Formula & Space group & Functional & Ru quadrupolar coupling constant C$_{Q}$ (absolute value) [MHz] & Highest Ru NQR frequency [MHz] \\
\hline
Mg$_{2}$Hg$_{2}$RuO$_{6}$ & C2/m & r²SCAN & 40.2 & 11.8 \\